Mn<sub>4</sub>CsP<sub>3</sub> (P4/mmm, #123)
functional: r²SCAN
net magnetization: 0.00 Bohr magnetons per atom

B<sub>2</sub>Se<sub>2</sub>S (Cmcm, #63)
functional: HSE06+D3
net magnetization: 0.00 Bohr magnetons per atom

Be<sub>2</sub>NiNb (R-3m, #166)
functional: r²SCAN
net magnetization: 0.00 Bohr magnetons per atom

Ni<sub>2</sub>LiH<sub>3</sub> (P3<sub>1</sub>12, #151)
functional: r²SCAN
net magnetization: 0.00 Bohr magnetons per atom

Ga<sub>8</sub>FeSc<sub>2</sub> (P4/mmm, #123)
functional: r²SCAN
net magnetization: 0.00 Bohr magnetons per atom

YRbCs<sub>2</sub>Br<sub>6</sub> (P2<sub>1</sub>/c, #14)
functional: r2SCAN+rVV10
net magnetization: 0.00 Bohr magnetons per atom

BeMgSe<sub>2</sub> (I-42d, #122)
functional: r²SCAN
net magnetization: 0.00 Bohr magnetons per atom

NiReTi<sub>2</sub> (Fm-3m, #225)
functional: r²SCAN
net magnetization: 0.00 Bohr magnetons per atom

BaCsTe<sub>2</sub> (C2/m, #12)
functional: HSEsol
net magnetization: 0.00 Bohr magnetons per atom

InBe<sub>2</sub>AgTe<sub>4</sub> (I-4, #82)
functional: r2SCAN+rVV10
net magnetization: 0.00 Bohr magnetons per atom

ZnSc2O4 (Fd-3m)
functional: r²SCAN
net magnetization: 0.00 Bohr magnetons per atom

GdTcB4 (Cmmm)
functional: r²SCAN
net magnetization: 0.00 Bohr magnetons per atom